{"formula": "VMoGe4", "sg": "P21/m", "case": "(010) surface, 6.9 Å film", "xc": "PW91", "remark": "doubtful: it includes the strain energy of another functional's geometry", "surface energy [J/m2]": 1.56}
{"formula": "(001)-oriented pyrite-type PdAs2 surface", "case": "film thickness 11.9 Å", "xc": "r²SCAN", "remark": "doubtful: it includes the strain energy of another functional's geometry", "surface energy [J/m2]": 0.95}
{"formula": "(110)-oriented zinc-blende AlSb surface", "case": "film thickness 8.7 Å", "xc": "GGA-PBEsol", "surface energy [J/m2]": 0.62}
{"formula": "(010)-oriented ordered BeCd0.5Zn0.5Te1.5Se0.5 surface", "sg": "No. 8", "case": "film thickness 10.3 Å", "xc": "r²SCAN", "remark": "doubtful: it includes the strain energy of another functional's geometry", "surface energy [J/m2]": 0.34}
{"formula": "(001)-oriented CrB-type SrSi surface", "sg": "No. 63", "case": "film thickness 16.2 Å", "xc": "GGA-PBE", "surface energy [J/m2]": 0.57}
{"formula": "(11-20)-oriented ordered In0.2Ga0.8As surface", "sg": "No. 160", "case": "film thickness 8.1 Å", "xc": "PET-OMat-S (machine-learned potential)", "surface energy [J/m2]": 0.49}
{"formula": "(010)-oriented BiSb3SeTe5 surface", "sg": "No. 8", "case": "film thickness 6.4 Å", "xc": "r²SCAN", "remark": "doubtful: it includes the strain energy of another functional's geometry", "surface energy [J/m2]": 0.29}
{"formula": "In2Ga2AlAs5", "sg": "Cm", "case": "(010) surface, 6.2 Å film", "xc": "PET-OMat-S (machine-learned potential)", "surface energy [J/m2]": 0.55}
{"formula": "(100)-oriented ordered NiGe0.5Si0.5 surface", "sg": "No. 31", "case": "film thickness 8.4 Å", "xc": "GGA-PBEsol", "surface energy [J/m2]": 1.92}
{"formula": "(10-10)-oriented ZrHf2C3 surface", "sg": "No. 164", "case": "film thickness 5.7 Å", "xc": "WC", "remark": "doubtful: it includes the strain energy of another functional's geometry", "surface energy [J/m2]": 4.12}
{"formula": "(100)-oriented rutile RuO2 surface", "case": "film thickness 6.7 Å", "xc": "GGA-PBE", "remark": "doubtful: it includes the strain energy of another functional's geometry", "surface energy [J/m2]": 1.42}
{"formula": "(100)-oriented Al2InAs3 surface", "sg": "No. 119", "case": "film thickness 6.2 Å", "xc": "SCAN", "remark": "doubtful: it includes the strain energy of another functional's geometry", "surface energy [J/m2]": 0.81}
{"formula": "(11-20)-oriented MgGeN2 surface", "sg": "No. 160", "case": "film thickness 6.4 Å", "xc": "r²SCAN", "surface energy [J/m2]": 1.33}
{"formula": "LaAuO2", "sg": "R-3m", "case": "(11-20) surface, 3.9 Å film", "xc": "SevenNet-0 (machine-learned potential)", "surface energy [J/m2]": 0.51}
{"formula": "(0001)-oriented beta-Si3N4 surface", "case": "film thickness 5.9 Å", "xc": "GGA-PBE", "surface energy [J/m2]": 2.61, "lab value": "Si3N4 (phase not stated): mean surface energy 1.8 J/m² (powder, clean, not oxidised)"}
{"formula": "AuBe", "sg": "P213", "case": "(001) surface, 11.6 Å film", "xc": "GGA-PBEsol", "surface energy [J/m2]": 1.32}
{"formula": "(100)-oriented PtTiSi2 surface", "sg": "No. 31", "case": "film thickness 4.0 Å", "xc": "GGA-PBEsol", "surface energy [J/m2]": 1.37}
{"formula": "(110)-oriented Ni3CoB2 surface", "sg": "No. 42", "case": "film thickness 7.2 Å", "xc": "GGA-PBEsol", "surface energy [J/m2]": 2.81}
{"formula": "(100)-oriented InAgSe2 surface", "sg": "No. 129", "case": "film thickness 5.9 Å", "xc": "GGA-PBEsol", "surface energy [J/m2]": 0.56}
{"formula": "(110)-oriented CuLiO surface", "sg": "No. 139", "case": "film thickness 12.0 Å", "xc": "rigid-ion Morse (force field)", "surface energy [J/m2]": 0.32}
{"formula": "(010)-oriented ordered Ga0.6Al0.4P0.8As0.2 surface", "sg": "No. 8", "case": "film thickness 3.9 Å", "xc": "MACE-MPA-0 (machine-learned potential)", "surface energy [J/m2]": 0.67}
{"formula": "(110)-oriented NaCl-type RbH surface", "case": "film thickness 12.6 Å", "xc": "r²SCAN", "remark": "doubtful: it includes the strain energy of another functional's geometry", "surface energy [J/m2]": 0.29}
{"formula": "(0001)-oriented dhcp Al surface", "case": "film thickness 4.7 Å", "xc": "MACE-MPA-0 (machine-learned potential)", "surface energy [J/m2]": 0.69, "lab value": "Al (Fm-3m): mean surface energy 1.12 J/m²"}
{"formula": "corundum-type In2O3", "sg": "R-3c", "case": "(0001) surface, 7.2 Å film", "xc": "GGA-PBEsol", "surface energy [J/m2]": 1.14}
{"formula": "(10-10)-oriented alpha-GaAgO2 surface", "sg": "No. 166", "case": "film thickness 4.3 Å", "xc": "r²SCAN", "remark": "doubtful: it includes the strain energy of another functional's geometry", "surface energy [J/m2]": 2.06}
{"formula": "(100)-oriented AlScPAs surface", "sg": "No. 31", "case": "film thickness 8.2 Å", "xc": "GGA-PBE", "remark": "doubtful: the cells may differ in a second way, such as a distortion that only some of them made, so their differences needn't come from the stated change", "surface energy [J/m2]": 0.43}
{"formula": "(010)-oriented AlGaInN3 surface", "sg": "No. 8", "case": "film thickness 9.8 Å", "xc": "GGA-PBEsol", "surface energy [J/m2]": 1.74}
{"formula": "CoPdNi", "sg": "I4mm", "case": "(110) surface, 7.3 Å film", "xc": "GGA-PBE", "remark": "doubtful: it includes the strain energy of another functional's geometry", "surface energy [J/m2]": 2.07}
{"formula": "(110)-oriented B3 AlP surface", "case": "film thickness 7.8 Å", "xc": "LDA", "remark": "doubtful: it includes the strain energy of another functional's geometry", "surface energy [J/m2]": 1.10}
{"formula": "(110)-oriented Al2NiPt surface", "sg": "No. 47", "case": "film thickness 10.6 Å", "xc": "LDA (VWN)", "remark": "doubtful: it includes the strain energy of another functional's geometry", "surface energy [J/m2]": 1.60}
{"formula": "HfNbO4", "sg": "Pmmn", "case": "(010) surface, 7.2 Å film", "xc": "GGA-PBE", "surface energy [J/m2]": 0.65}
{"formula": "(100)-oriented VWO4 surface", "sg": "No. 65", "case": "film thickness 10.0 Å", "xc": "PET-OMat-S (machine-learned potential)", "surface energy [J/m2]": 1.82}